I randomly substituted for W in W (space group Im-3m, #229) (defect-to-lattice-site ratio 6.0:100) was studied in GGA-PBEsol, where its d_min(I–I) equals 3.03 Å, its closest I···W contact equals 2.58 Å and its d_min(W–W) equals 2.62 Å.